DFT results

With DD-r²SCAN, we obtain for a complex of Zr incorporated on the Y sublattice and Ca incorporated on the Y sublattice in cubic Y$_{2}$O$_{3}$ in Ia$\bar{3}$, No. 206 (in its lowest form at each charge) (remark: the supercell may bias an open shell's anisotropy; not checked against measurements) a min. slope of formation energy vs. (001) biaxial tensile strain across orientational variants of the defect, q = -1, E$_{F}$ = VBM of 11 meV/%, a maximum dE_f/dε over defect orientations for biaxial tensile strain in the (001) plane, q = -1, E$_{F}$ at the VBM of 41 meV/%, a lowest slope of formation energy vs. tensile strain among defect orientations, uniaxial stress along [110], charge -1, Fermi level at the valence band maximum of -14 meV/% and a formation energy change per unit tensile strain under [110] uniaxial stress, highest value over orientations, q = -1, E$_{F}$ at the valence band maximum of 30 meV/%.

With HSE06, we obtain for C on O's site next to Ge on Al's site in alpha-Al2O3 in R-3c (in its lowest form at each charge) (remark: the supercell may bias an open shell's anisotropy; not checked against measurements) a strain derivative of the formation energy in charge state 0 under tensile biaxial strain in the (001) plane of -195 meV/%, a strain derivative of the defect formation energy for uniaxial stress along [100] (tensile strain positive), charge state 0, minimum over defect orientations of -86 meV/% and a dE_f/dε for uniaxial stress ∥ [100] (ε > 0 in tension, q = 0, max. over orientations) of -53 meV/%.

Calculations on a complex of Nb incorporated on the Hf sublattice and Ba incorporated on the Hf sublattice in baddeleyite-type HfO$_{2}$ (in its lowest form at each charge) with r2SCAN (remark: the supercell may bias an open shell's anisotropy; not checked against measurements) yield a ∂E^f/∂ε$_{biax}$, (001) plane, tensile ε > 0, q = -2, E$_{F}$ = VBM of -416 meV/% and a strain coefficient of the formation energy for uniaxial stress along [100], tension positive, charge state q = -2, E$_{F}$ = VBM of -192 meV/%.

With r2SCAN, we obtain for a complex of Zr incorporated on the Si sublattice and N incorporated on the O sublattice in alpha-quartz SiO$_{2}$ (in its lowest form at each charge) (remark: the supercell may bias an open shell's anisotropy; depends on the cell's size; not checked against measurements) a ∂E^f/∂ε$_{biax}$, (001) plane, tensile ε > 0, q = +2, E$_{F}$ = VBM of -79 meV/%, a lowest slope of formation energy vs. tensile strain among defect orientations, uniaxial stress along [100], charge +2, Fermi level at the valence band maximum of -132 meV/% and a formation energy change per unit tensile strain under [100] uniaxial stress, highest value over orientations, q = +2, E$_{F}$ at the valence band maximum of 72 meV/%.

Calculations on a complex of Nb incorporated on the Zr sublattice and Cl incorporated on the O sublattice in monoclinic ZrO$_{2}$ in P2$_{1}$/c, No. 14 (in its lowest form at each charge) with DD-r²SCAN (remark: the supercell may bias an open shell's anisotropy; not checked against measurements) yield a strain derivative of the formation energy in charge state 0 under tensile biaxial strain in the (001) plane of -234 meV/% and a slope of defect formation energy vs. axial tensile strain, uniaxial stress in the [100] direction, q = 0 of -4 meV/%.

Calculations on a complex of F incorporated on the O sublattice and Al incorporated on the Si sublattice in tetragonal ZrSiO$_{4}$ in I4$_{1}$/amd, No. 141 (in its lowest form at each charge) with HSE06 (remark: the supercell may bias an open shell's anisotropy; not checked against measurements) yield a ∂E^f/∂ε$_{biax}$, (001) plane, tensile ε > 0, q = +1, E$_{F}$ = VBM of -42 meV/%, a lowest slope of formation energy vs. tensile strain among defect orientations, uniaxial stress along [100], charge +1, Fermi level at the valence band maximum of -23 meV/% and a formation energy change per unit tensile strain under [100] uniaxial stress, highest value over orientations, q = +1, E$_{F}$ at the valence band maximum of -17 meV/%.

With HSE06, we obtain for a complex of a missing La atom and F incorporated on the O sublattice in rhombohedral LaAlO$_{3}$ in R$\bar{3}$c, No. 167 (in its lowest form at each charge) (remark: rough, as the host's stress is far from linear; the supercell may bias an open shell's anisotropy; not checked against measurements) a ∂E^f/∂ε$_{biax}$, (001) plane, tensile ε > 0, q = -1, E$_{F}$ = VBM of 33 meV/%, a lowest slope of formation energy vs. tensile strain among defect orientations, uniaxial stress along [100], charge -1, Fermi level at the valence band maximum of -25 meV/% and a formation energy change per unit tensile strain under [100] uniaxial stress, highest value over orientations, q = -1, E$_{F}$ at the valence band maximum of 48 meV/%.